First-principles data

According to LAK ΔSCF on r2SCAN geometries, the metal atom (of those within 4 Å) whose 1s level changes most at interstitial H (charge +1) in amorphous In-Ga-Zn-O (In:Ga:Zn = 2:2:1) (remark: not checked against measurements; a learned potential made the glass; some sites include a lasting rearrangement of the glass) has a Ga 2p ΔBE spread (1σ over the 11 selected sites that are Ga) of 0.31 eV, an In 3d ΔBE spread (1σ over the 11 selected sites that are In) of 0.31 eV and a Zn 2p ΔBE spread (1σ over the 10 selected sites that are Zn) of 0.33 eV.
At the LAK ΔSCF on r2SCAN geometries level, the metal atom (of those within 4 Å) whose 1s level changes most at an O vacancy (charge +2) in amorphous InGaZnO4 (cooled at 270 K/ps) (remark: not checked against measurements; a learned potential made the glass; most sites include a lasting rearrangement of the glass) shows a Ga 2p ΔBE spread (1σ over the 8 selected sites that are Ga) of 0.32 eV and a Zn 2p ΔBE spread (1σ over the 11 selected sites that are Zn) of 0.36 eV.
According to LAK ΔSCF on r2SCAN geometries, the metal atom (of those within 4 Å) whose 1s level changes most at an O vacancy (charge +2) in amorphous In-Ga oxide (In:Ga = 1:1) (remark: not checked against measurements; a learned potential made the glass; some sites include a lasting rearrangement of the glass) has a Ga 2p ΔBE spread (1σ over the 6 selected sites that are Ga) of 0.50 eV and an In 3d ΔBE spread (1σ over the 10 selected sites that are In) of 0.53 eV.
According to r2SCAN ΔSCF, a metal with a share of the trapped electrons at an O vacancy holding one H (charge -1; with two electrons trapped on metals) in amorphous Ga-Zn mixed oxide with a molar Ga-to-Zn ratio of 2:1 (remark: not checked against measurements; a learned potential made the glass; some sites include a lasting rearrangement of the glass; most sites are probably less stable than at charge +1) has a Ga 2p ΔBE spread (1σ over the 11 selected sites that are Ga) of 0.17 eV.
According to r2SCAN ΔSCF, the nearest metal to an H on metal at an O vacancy holding one H (charge +1) in amorphous In-Ga-Zn-O (In:Ga:Zn = 3:1:1) (remark: not checked against measurements; a learned potential made the glass) has a Ga 2p ΔBE spread (1σ over the 4 selected sites that are Ga) of 0.24 eV.
At the r2SCAN ΔSCF level, the nearest metal to an H on metal at an O vacancy holding one H (charge +1) in amorphous In-Ga-Zn-O (In:Ga:Zn = 1:3:6) (remark: not checked against measurements; a learned potential made the glass; some sites include a lasting rearrangement of the glass) shows a Ga 2p ΔBE spread (1σ over the 8 selected sites that are Ga) of 0.26 eV.